Computed values

Within r²SCAN, NiBeF$_{6}$ (R$\bar{3}$, No. 148) is found to have a harmonic vibrational heat capacity per unit volume at 298 K calculated with r2SCAN of 3.46 MJ/(m³·K).
Ga$_{2}$Ba$_{3}$N$_{4}$ (Pnna, No. 52) was studied in r²SCAN, where its ε(0) equals 27.8.
Within PBE, from the optical spectrum, AlInSr (Pnma, No. 62) (wavelength: 300, thickness: 10) is found to have a free-carrier plasma energy of 2.86 eV.
Within r²SCAN, Sc2RhIr (Fm-3m) is found to have a V/N of 16.6 A^3/atom.
W(PO4)N (Cc) was studied in r²SCAN, where its total magnetic moment per atom equals 0.00 μB per atom.
Within r²SCAN, SrInGa (P-6m2) is found to have an E$_{form}$ of -0.55 eV/atom.
LiNbO3-type TiMgO$_{3}$ (R3c, No. 161) was studied in HSE06, of the electrons alone, at long wavelengths, where its birefringence Δn equals 0.104 and its optical index n equals 2.084. Experimentally, TiMgO3 (geikielite (hexagonal), R-3) has a refractive index of 2.19 (mean index).
SrB$_{4}$O$_{7}$ (Pmn2$_{1}$, No. 31) was studied in r²SCAN, where its crystal density equals 4.01 g cm⁻³, its energy above the lowest-energy combination of other phases equals -24 meV/atom and its E$_{coh}$ per atom equals 6.69 eV/atom. In the lab, SrB4O7 (Pmn21) shows a density of 4.01 g/cm³ (orthorhombic, single crystal).
AuKF$_{6}$ (R$\bar{3}$, No. 148) was studied in HSE06, where its calculated direct gap E$_{g}$^dir equals 4.46 eV.
BiLiSe$_{2}$ (Fd$\bar{3}$m, No. 227) was studied in r2SCAN+rVV10, where its E$_{form}$ equals -0.83 eV/atom.
Within r2SCAN+rVV10, IrBa$_{2}$H$_{5}$ (I4mm, No. 107) is found to have a crystal density of 6.09 g cm⁻³, an energy above the lowest-energy combination of other phases of 4 meV/atom and an E$_{coh}$ per atom of 3.63 eV/atom.
Ag$_{3}$KSe$_{2}$ (C2/m, No. 12) was studied in a calculation of effective masses (r2SCAN on HSE06's structure, without spin-orbit coupling), where its ⟨m$_{h}$*⟩ equals 0.71 m_0, its electron DOS mass equals 0.15 m_0, its smallest principal value of the conduction-band effective mass tensor equals 0.14 m_0, its electron effective mass in the heaviest direction equals 0.21 m_0, its splitting between the lowest and next conduction bands at the conduction band minimum equals 1.50 eV and its hole DOS mass equals 2.13 m_0.